3C-SiC (F-43m) was studied in PBEsol, where its computed smallest direct gap equals 4.454 eV. In experiments on it, the smallest direct gap is 6.0 eV (cubic, 300 K).
HfNbN2 (No. 123) was studied in PET-MAD-S 1.6 (machine-learned potential), where its formation energy equals -1.52 eV/atom.
Within r2SCAN, Sr2ZrRuO6 (No. 87) (remark: doubtful: the average over energy may be far from the value at the Fermi level itself, and can even change the other way) is found to have a density of states within about 0.2 eV of the Fermi level of 0.277 states/eV per atom.
θ-TaN (+3% isotropic strain within the (0001) plane) was studied in SevenNet-0 (machine-learned potential), where its energy relative to the unstrained cell equals 33.52 meV/atom and its mean in-plane stress, positive in tension equals 15.91 GPa.
Within PBE, Li2TaNbO6 (R3) is found to have a hole mass (harmonic mean over directions) of 1.838 m_e.
Within LDA, Zn2PI (No. 156) is found to have an elastic Debye temperature of 215.1 K.
Within r2SCAN, ordered Hf1.5Ti0.5NbN3 (No. 12) (uniaxial strain ε = +1.5% along [001]) is found to have a density of states within about 0.4 eV of the Fermi level of 0.345 states/eV per atom, an energy relative to the unstrained cell of 2.658 meV/atom and a uniaxial stress, positive in tension of 5.326 GPa.
Ga7P3Sb4 (R3m) was studied in PET-MAD-S 1.6+D3(BJ) (machine-learned potential), where its formation energy equals -0.27 eV/atom.
Hg7S5Se2 (I-4m2) was studied in Stillinger-Weber (force field), where its elastic constant C44 equals 27.17 GPa, its Poisson's ratio (Hill average) equals 0.341, its longitudinal speed of sound in a polycrystal equals 3.436 km/s, its transverse speed of sound in a polycrystal equals 1.688 km/s and its elastic Debye temperature equals 190.6 K.
ordered Cd0.75Zn0.25Te (No. 215) was studied in PBE, where its volume equals 34.5 Å³/atom.
Within rSCAN, rutile-type WO2 (remark: doubtful: it includes the strain energy of another functional's geometry) is found to have a formation energy of -2.03 eV/atom. Measurements on WO2 (P21/c) find a formation enthalpy of -570 kJ/mol (298 K).
Within r2SCAN, PbCaHf2O6 (No. 121) is found to have a density of 8.749 g/cm³, a mean distance to the nearest neighbour of 2.165 Å, a lattice constant a of 5.673 Å, a lattice constant c of 8.259 Å and a mean distance from the Pb site to its 8 nearest neighbours of 2.744 Å.
Within r²SCAN+rVV10, Sn2ZrSiO6 (Amm2) (remark: doubtful: it includes the strain energy of another functional's geometry) is found to have a formation energy of -2.50 eV/atom.
AgSn (No. 166) was studied in LDA, where its formation energy equals 0.10 eV/atom.
YScAl2O6 (No. 164) (+2.4% isotropic strain within the (10-10) plane) was studied in r2SCAN, where its lattice constant c equals 11.76 Å, its density equals 4.161 g/cm³, its mean distance to the nearest neighbour equals 1.936 Å, its shortest distance from Y to its first shell of neighbours equals 2.231 Å, its longest distance from Y to its first shell of neighbours equals 2.249 Å and its strain normal to the (10-10) plane equals -2.278 %.
Within PBE+D3(BJ), Fe2PBr (No. 99) (ferromagnetic (001) planes stacked antiferromagnetically) is found to have a lattice constant a of 3.480 Å, a lattice constant c of 5.815 Å, a density of 5.247 g/cm³ and a mean distance to the nearest neighbour of 2.337 Å.
ordered Ga0.25Al0.75P0.5Sb0.5 (No. 115) was studied in r²SCAN+D3(BJ), where its computed smallest direct gap equals 1.070 eV.
Within PBEsol, ScAl3C3 (P63/mmc) (-1% uniaxial strain along [0001]) is found to have a lowest optical phonon at the zone centre (negative if imaginary) of 64.25 cm⁻¹.
Cr2WMoN4 (P3m1) (-1.2% biaxial strain in the (0001) plane) was studied in PBEsol (remark: doubtful), where its strain normal to the (0001) plane equals 0.664 %.
Within PBEsol, Ru2PtNi (P2/m) (at 5 GPa) is found to have a computed band gap of 0.00 eV.
Within LDA, CaNb2O6 (No. 60) (+1.5% (001) biaxial strain, out-of-plane dimension fixed) (remark: doubtful) is found to have a hole mass (harmonic mean over directions) of 2.362 m_e.
LaSi2NbO8 (No. 119) (+1.6% isotropic strain within the (100) plane) was studied in PBEsol (remark: doubtful), where its hole mass (harmonic mean over directions) equals 1.149 m_e.
Within revPBE, thortveitite-type In2Ge2O7 is found to have a mean electron effective mass of 0.21 m_e.
Within PET-OMat-S (machine-learned potential), CoNiPI (No. 156) is found to have a formation energy of 0.01 eV/atom.